Calculations on monoclinic FeCoC (P2/m) (1 + 1 superlattice) with DFT-PBEsol yield a mean distance from Co to its 3 nearest neighbours of 1.878 Å and a mean distance from Fe to its 3 nearest neighbours of 1.899 Å.